Simulation summary

ordered NiSe$_{0.25}$Te$_{0.75}$ [R3m] / rSCAN / DOS within ~0.2 eV of E$_{F}$: 0.886 states/eV per atom
barium silver zinc arsenide (BaAgZnAs$_{2}$) [I$\bar{4}$m2], on the lattice of BaCuZnAs2 / PBEsol / DOS within ~0.2 eV of E$_{F}$: 0.342 states/eV per atom / ħω_p (directional average): 4.104 eV / ħω_p,ab: 3.690 eV / bare c-axis plasma frequency ω$_{p}$,c: 4.825 eV / ⟨ρλ⟩ (orientational average): 19.13 10⁻¹⁶ Ω m² / product of resistivity and electron mean free path in the ab plane: 21.70 10⁻¹⁶ Ω m²
TaNbAl6 [P4/mmm], on the lattice of TaNbW6 / MS2 / DOS within ~0.2 eV of E$_{F}$: 1.012 states/eV per atom
Si$_{2}$Ge$_{3}$C [Imm2], +0.5% biaxial strain in the (001) plane / r²SCAN / DOS within ~0.2 eV of E$_{F}$: 0.024 states/eV per atom / energy difference ΔE with respect to the unstrained lattice: 0.542 meV per atom / average in-plane stress (σ$_{xx}$ + σ$_{yy}$)/2 (tensile > 0): 0.968 GPa